Computed values

HSE06 on r²SCAN geometries gives an In atom (neighbours O at 2.02, 2.07, 2.11, 2.13 and 2.39 Å; nearest metal Ga at 3.01 Å; 4.32 Å from the defect) at an O vacancy (charge +1; the missing O was bonded to 1 In, 1 Ga and 1 Zn; nearest metals Ga at 1.7 Å, In at 2.2 Å, Zn at 3.0 Å, Zn at 3.4 Å and Zn at 3.8 Å) in amorphous InGaZnO4 of low density (5.24 g/cm³) (remark: a learned potential made the glass; this form is never the stable one in HSE06) a s-projected atomic spin population (PAW sphere) of 0.001 electrons, a p contribution to the atom's net spin in its projector augmented-wave (PAW) sphere of 0.000 electrons and a d contribution to the atomic spin moment inside the PAW sphere of 0.000 electrons.